| crystal | space group | functional | computed band gap on the k-point mesh, which may exceed the true gap (0 if below 0.1 eV) [eV] |
|---|---|---|---|
| cubic Ag1 Cl6 Cs2 Gd1 | #225 | PBE+U | 3.57 |